Q: What does DFT-r2SCAN give for NbLuS₂O₂ (space group C2) (remark: doubtful: the cell and its end members may not have kept one structure)?
A: The energy of mixing from LuNbO4 and LuNbS4 in the C2/c structure is 148.1 meV/atom.